Within DLPNO-CCSD(T)/CBS//B3LYP-D4 plus ωB97M-V/SMD solvation with no outer waters and a literature proton hydration energy, the aqueous-phase deprotonation step [Ta(C3H2O4)(OH)3(H2O)] → [TaO(C3H2O4)(OH)2(H2O)]⁻ + H⁺ (ligand, in any protonation state: malonate) (remark: the same calculation in ωB97M-V/SMD missed its lab check; the method's mean absolute error on like measurements is 4.4 log units) is found to have an acidity constant pK_a at 25 °C of -0.2.

The reaction Mo(cht)(CO)3 → Mo(cht)(CO)2* + CO (Mo(cht)(CO)3 = tricarbonyl(cycloheptatriene)molybdenum) at a full inhibitor layer of butanal (bound by butanal → C4H8O*; 0.9 per nm²) on amorphous Si3N4 with 4.3×10¹⁴ cm⁻² NH2 and 4.3×10¹⁴ cm⁻² NH (1.16 nm² supercell) was studied in r2SCAN+rVV10 (remark: not checked against measurements; its edge-sharing tetrahedra may be unusually reactive; one patch of a glass that a learned potential made; the slab has a lower form), where its ΔE_rxn (separated reactants → adsorbed products) equals -0.03 eV and its ΔEr for non-interacting reactants going to non-interacting products equals 0.20 eV.

A Ge dopant on a Ga site next to an O self-interstitial in β-gallium oxide (charge -1, on the Ga site with 4 O at 1.84 to 1.87 Å, atom: O with 1 Ge at 1.81 Å, 2 Ga at 1.92 to 2.04 Å and 2 O at 2.30 to 2.33 Å, part of the defect) was studied in HSE06 ΔSCF on r2SCAN geometries (remark: such values missed their lab check), where its ΔEB(O 1s) relative to the perfect-crystal O site average equals -1.92 eV.

the aqueous half-reaction [Cu(OH)3(H2O)] + H2O + H⁺ + e⁻ ⇌ [Cu(OH)2(H2O)3] was studied in r2SCAN-D4/SMD//B3LYP-D4 with no outer waters (remark: the same calculation in ωB97M-V/SMD missed its lab check; the method's mean absolute error on like measurements is 0.26 V), where its standard electrode potential relative to the standard hydrogen electrode (SHE) equals 1.23 V.

CrB-type HfPt (r2SCAN cell and atomic positions, with b > c > a) was studied in hybrid DFT (HSE06) (remark: the lattice has imaginary phonons at 295 K in one or more functionals), where its ballistic-limit conductance per cross-sectional area, current crossing the (111) plane equals 0.473 ×10¹⁵ S/m².

The etch step (*O)3SiBr + HCl(g) → (*O)3SiCl + HBr(g) (HCl replacing Br) on hydroxylated (101) face of α-cristobalite (SiO2) bearing 4.9 Q³ silanols per nm² (1.63 nm² surface cell) was studied in r2SCAN+rVV10 (remark: not checked against measurements), where its pre-reaction adsorption energy (negative = favorable) equals -0.46 eV, its ΣE(isolated products) − ΣE(isolated reactants) equals -0.06 eV, its energy change on forming the adsorbed products from the separated reactants equals -0.36 eV and its E_des of the gaseous product equals 0.30 eV.

Within rev-vdW-DF2, an anti-aligned PtSe2-on-ZrS2 bilayer in the AbC BaC registry (stacking notation starts at the bottom, capitals mark anions, common in-plane lattice imposed on the layers) (remark: not checked against measurements) is found to have a valence band edge referenced to the upper vacuum level of -5.817 eV and an energy of the conduction band bottom with the top-side vacuum level set to zero of -5.551 eV.

Within HSE06 on r2SCAN geometries, a Ga atom (bonded to 4 O; 2.27 Å from the defect) at interstitial H (charge +1; as a hydroxyl; nearest metals Ga at 2.3 Å, Zn at 2.5 Å, Ga at 2.5 Å, Ga at 2.5 Å and Zn at 2.8 Å) in amorphous multicomponent oxide with In, Ga and Zn cations in a mole ratio of 1:4:1 (remark: such values missed their lab check; a learned potential made the glass) is found to have a ⁷¹Ga quadrupolar coupling constant C_Q of 25.2 MHz.

Within binary-encounter-Bethe (BEB) theory on Hartree-Fock orbitals with an ωB97M-V threshold, gaseous SbFCl (name: chlorofluoroantimony) (remark: not checked against measurements) is found to have a total electron impact ionisation cross-section at 70 eV of 7.90 Å², a total electron impact ionisation cross-section at 100 eV of 7.64 Å², a total electron impact ionisation cross-section at 200 eV of 6.03 Å², a total electron impact ionisation cross-section at 500 eV of 3.54 Å² and a total electron impact ionisation cross-section at 1000 eV of 2.15 Å².

An O atom (neighbours Ga at 1.82 Å (which has 4 O), Zn at 1.92 Å (4 O), Zn at 1.99 Å (4 O); 2.47 Å from the defect) at interstitial H (charge -1; as H on metal; nearest metals Zn at 1.7 Å, In at 2.0 Å, Ga at 2.4 Å, Zn at 3.0 Å and Ga at 3.1 Å) in InGaZnO4 (amorphous, quench rate = 3 K/ps) was studied in LAK ΔSCF on r2SCAN geometries (remark: not checked against measurements; a learned potential made the glass; usually not the lowest form at this charge; without the cell's charged background, about 0.2 eV higher per unit of positive charge), where its O 1s binding energy relative to the average for oxygen in the defect-free film equals -0.59 eV.

Within PBEsol on r2SCAN geometries, slip by 1/6[11-2] on (111) in Pt in Fm-3m (under 2% tensile biaxial strain in the plane) (remark: not checked against measurements) is found to have an unstable SFE with out-of-plane relaxation only of 412 mJ/m² and a γ-surface energy at the full slip vector, atoms relaxed only perpendicular to the slip plane of 383 mJ/m².

One H2 molecule in a-SiCN:H with 21 at.% H (modeled as Si46N32C26H28) (saddle point at one simulation cell's bottleneck, Si9C4N5 ring, centered 1.55 Å from the closest atom of the pristine glass, closest contact H···H = 1.71 Å) was studied in r2SCAN+rVV10 (remark: the glass is a bond-switching model; for the intact gas, which may also react with the glass), where its atoms-in-molecules (AIM) net molecular charge equals -0.01 e, its intramolecular bond distance equals 0.738 angstrom, its Δr_max of the host atoms equals 0.60 angstrom and its energy cost of deforming the glass equals 0.21 eV.

the Rh(111) surface step *Rh(acac)2 → *Rh(CH3C(O)CHC(CH2)O)(acac) + *H (acac: acetylacetonate) was studied in r2SCAN+rVV10//rev-vdW-DF2 (remark: the same calculation in rev-vdW-DF2 missed its lab check; the slab's lower magnetic state isn't used), where its energy barrier for the surface reaction from the adsorbed initial state equals 0.39 eV.

The etch step F2(g) → F (on a further Si and a further Si) + F (on a further Si), with the surface's Si-Si parted (the first reaction of F2 near the Si-Si back bond of (*Si)SiF3; once the site has reacted with 2 F2; Ge in place of one of the site's Si neighbours) on Si(100) 2×1 with both atoms of every dimer bearing one F (1.18 nm² surface cell) was studied in transition-state theory on rev-vdW-DF2//r2SCAN+rVV10 (remark: r2SCAN+rVV10 missed its lab check on barriers; another bond may react more easily; the saddle may be that of another motion), where its base-10 logarithm of the forward rate per unoccupied site in s⁻¹, from the gas at 1 Torr, 25 °C equals 3.1, its base-10 logarithm of the forward rate per unoccupied site in s⁻¹, from the gas at 1 Torr, 250 °C equals 3.1, its base-10 logarithm of the forward rate per unoccupied site in s⁻¹, from the gas at 1 Torr, 600 °C equals 3.3 and its log10 of the unimolecular rate constant in s⁻¹ at 25 °C, adsorbed state to transition state equals 11.0.

Within r2SCAN+rVV10//rev-vdW-DF2, AlH3(N(CH3)3)(ads) on Mo(110) (remark: the same calculation in rev-vdW-DF2 missed its lab check on binding energies; some starts fell apart, so it may be short-lived) is found to have a harmonic free energy of adsorption at 10 Pa and 200 °C of -2.62 eV, a harmonic free energy of adsorption at 10 Pa and 300 °C of -2.35 eV and a harmonic free energy of adsorption at 10 Pa and 400 °C of -2.09 eV.

Within r2SCAN+rVV10, the reaction HfCp(NMe2)3 → Hf(C5H5)(NMe2)2* + NMe2* (HfCp(NMe2)3 = (cyclopentadienyl)tris(dimethylamido)hafnium) on amorphous TiO2 film surface with an areal OH density of 4.1/nm² (1.46 nm² supercell) (remark: one patch of a glass that a learned potential made) is found to have a Bader charge of the reacting Ti atom at the transition state of 2.34 e, a Bader charge of the reacting O atom at the transition state of -1.25 e, a Bader charge of the reacting Hf atom at the transition state of 2.39 e and a Bader charge of the reacting N atom at the transition state of -1.19 e.

Within r2SCAN+rVV10, the 180° domain wall on (31-40) in wurtzite ZnO (an IDB* with a kink every 3½ cells, whose step moves those kinks) is found to have an avg. Zn bond length, mid-domain of 1.967 angstrom, a mean Zn bond length at the domain wall of 1.966 angstrom and a mean zinc bond length at the transition state of the moving domain wall of 1.963 angstrom.

Within r2SCAN ΔSCF on r2SCAN+rVV10 geometries, a Cl atom (bonded to Zr, and to Ti of the surface; Cl-Zr 2.77 Å, Cl-surface Ti 2.64 Å; one of 2 alike) of intact adsorbed ZrCl4 on clean C54 TiSi2(001) surface (θ = 0.64 nm⁻²) (remark: its lab check passed, but had no case like this; the thin slab distorts; the surface is metastable, as it has a lower form; partly dissociated, with a bond stretched by over 18%) is found to have a Cl 2p3/2 core-level binding energy relative to EF (calibrated against one experimental peak) of 198.65 eV.

The reaction O-H* + Hf(MeCp)2Me2 → O-Hf(MeCp)2Me* + CH4 (Hf(MeCp)2Me2 = dimethylbis(methylcyclopentadienyl)hafnium) on amorphous Ta2O5 film surface with an areal OH density of 4.7/nm² (cell footprint 1.27 nm², gas pressure set to 10 Pa) was studied in transition-state theory on ωB97M-V//r2SCAN+rVV10 (remark: not checked against measurements; one patch of a glass that a learned potential made; the slab has a lower form), where its Arrhenius activation energy for product desorption into the gas phase at 250 °C equals 0.16 eV and its log10 k in s⁻¹ for the product desorption step at 250 °C equals 11.6.

Within r2SCAN (VASP), P_Al at the (111) CTB in aluminum in Fm-3m is found to have a Bader charge on P at the site closest to the fault plane of -1.8 e, a d_min(P–Al) at the site closest to the fault plane of 2.705 angstrom, a distance of the P atom from its nominal position when occupying the site nearest the fault plane of 0.14 angstrom, a Bader charge of P far from the fault of -1.7 e, a shortest P–Al bond length far from the fault of 2.808 angstrom and an off-center displacement of P far from the fault of 0.00 angstrom.

Within ωB97M-V/SMD//B3LYP-D4, aqueous-phase scission of the gallium–oxygen bond in Ga(OH)2(H2O)-OGa(OH)2(H2O) (a molecular model for Ga2O3) by the H2PO4⁻ ion (extra explicit waters: 3, etchant: 1 M, path: new group binds to the metal first) (remark: this method missed its lab check; the metal has fewer neighbors than in many solids, so may react far more easily than its film; the metal may hold too few waters; ωB97M-V's barriers on metals are below measured ones; forms with a further bridge, which can be much lower, were left out) is found to have a ΔE‡_elec(gas) contribution to ΔG‡ (25 °C) of 30.0 kJ/mol, a continuum solvation correction ΔΔG_solv to the free-energy barrier at 25 °C of -9.9 kJ/mol, a zero-point energy contribution to the Gibbs free energy of activation at 25 °C of -1.0 kJ/mol, a ΔH‡_thermal (25 °C, excl. ZPE) of -2.9 kJ/mol and an activation entropy term −TΔS‡ at 25 °C of 5.9 kJ/mol.

the gas-phase dissociative electron attachment e⁻ + InMe(OiPr) → InMe⁻ + OiPr was studied in CCSD(T)//ωB97X-D3(BJ) (remark: not checked against measurements), where its 0 K thermochemical limit for the reaction equals 1.82 eV.

Within optB88-vdW//rev-vdW-DF2, the elementary step RuO3(OH)(ads) + H(ads) → RuO3(ads) + H2O(ads) on the Al-terminated (100) surface of RuAl (remark: this method puts whole depositions too far uphill) is found to have a reaction energy with each species adsorbed separately of 1.12 eV.

Within detailed balance with unit sticking on RPBE//rev-vdW-DF2, adsorbed CHCCHCCF2 on Al-terminated θ-CuAl2(001) (remark: the same calculation in rev-vdW-DF2 missed its lab check on binding energies) is found to have a log₁₀ of the desorption rate coefficient in s⁻¹ at 200 °C of -10.9, a log₁₀ of the desorption rate coefficient in s⁻¹ at 300 °C of -5.6 and a log₁₀ of the desorption rate coefficient in s⁻¹ at 400 °C of -1.9.